According to GFN1-xTB (tight binding), SiGe8C7 in P3m1 has a V/N of 14.5 Å³/atom.
At the RPA@PBEsol level, CuCoIrTi in F-43m, no. 216 (remark: doubtful: it includes the strain energy of another functional's geometry) shows a heat of formation of -0.29 eV atom⁻¹.
According to PBEsol+SOC, VTaSiC3 in P3m1 has a DOS within ~0.2 eV of E$_F$ of 0.475 states/eV per atom.
According to HSE, MoWCoNi2Si4 in C2 (C2 order with 0% unlike pairs) (remark: doubtful: it includes the strain energy of another functional's geometry) has a heat of formation of 0.00 eV atom⁻¹.
At the revTPSS level, VSTe in I212121 shows a DOS within ~0.2 eV of E$_F$ of 0.657 states/eV per atom, a spin polarization near the Fermi level of 99.95 % and a maximum local spin moment of 1.291 μ_B.
At the revTPSS level, NiAs-type SnIr in P6$_3$/mmc, no. 194 (under biaxial strain of +1.5% in the (11-20) plane) shows a DOS within ~0.2 eV of E$_F$ of 0.372 states/eV per atom, an average Fermi velocity of 8.134 10⁵ m/s, a strain energy of 5.472 meV atom⁻¹ and a mean in-plane stress (negative in compression) of 2.843 GPa.
According to r²SCAN, Pb$_4$SnSe$_5$ in R-3m, no. 166 has a V/N of 29.0 Å³/atom.
According to r²SCAN, GaInP$_2$ in R3m, no. 160 (R3m-ordered, unlike-pair fraction 38%) has a V/N of 23.0 Å³/atom.
According to r2SCAN+rVV10, C$_2$H$_6$Hg in P2$_1$/c, no. 14 has an electron effective mass m* of 0.82 m0.
At the r²SCAN level, Pt$_5$Fe in Cmmm, no. 65 (ferromagnetic (001) planes stacked antiferromagnetically) shows a total magnetic moment per atom of 0.00 μB per atom.
According to GGA-PBEsol, Sr6TeS4Se in C2/m (at 0.5 GPa) has a V/N of 28.4 Å³/atom.
According to GGA-PBEsol, PtRh$_6$Mg in C2/m, no. 12 has a DOS within ~0.2 eV of E$_F$ of 1.176 states/eV per atom.
According to EAM (force field), FeCo3Pd in P21/m (remark: without LO-TO splitting) has a highest Γ-point phonon frequency of 279 cm^-1.
According to optB86b-vdW, AlLa$_2$Si$_2$ in Immm, no. 71 has a calculated band-gap energy of 0.00 eV.
According to LDA, Sn$_3$Mg$_4$GeAs$_8$ in P1, no. 1 (+2% uniaxial strain parallel to [001]) has a calculated smallest valence-to-conduction band gap at the same k-point of 0.454 eV.
According to GGA-PBEsol, MnFe2MgN in P4/mmm (+1% biaxial strain in the (001) plane) has a V/N of 10.9 Å³/atom.
According to rVV10, C$_4$H$_{11}$NO$_2$S in Pmn2$_1$, no. 31 (shear strain of +2.25% between the [100] and [001] directions) has a hole effective mass m$_h$* harmonically averaged over directions of 1.433 m0, a strain energy of 0.215 meV atom⁻¹ and a shear stress σ$_s$ of 0.360 GPa.
At the Stillinger-Weber (force field) level, Zn$_3$Cd$_2$S$_2$Te$_3$ in R3m, no. 160 (under biaxial strain of -1% in the (0001) plane) shows a V/N of 26.4 Å³/atom.
According to r²SCAN, IrFe$_4$Ti in F-43m, no. 216 (↑↑↓↓ spin order) has a DOS within ~0.2 eV of E$_F$ of 1.112 states/eV per atom and a maximum local spin moment of 2.336 μ_B.
According to r²SCAN, GaIn$_5$N$_5$As in Cm, no. 8 (under biaxial strain of -2% in the (001) plane) has a DOS within ~0.4 eV of E$_F$ of 0.069 states/eV per atom, a strain energy of 8.227 meV atom⁻¹ and a mean in-plane stress (negative in compression) of -4.000 GPa.
According to r²SCAN, Ag$_7$Ni in I4/mmm, no. 139 has a V/N of 16.4 Å³/atom.
At the r2SCAN+D3(BJ) level, Al$_3$Ga$_2$InAs$_6$ in P3m1, no. 156 shows a hole effective mass m$_h$* harmonically averaged over directions of 0.269 m0.
At the OFR2 level, ZrRhGa in P63/mmc shows a calculated band-gap energy of 0.00 eV.
At the HSE level, delafossite CuScO$_2$ in R-3m, no. 166 shows an electron effective mass m* of 0.68 m0.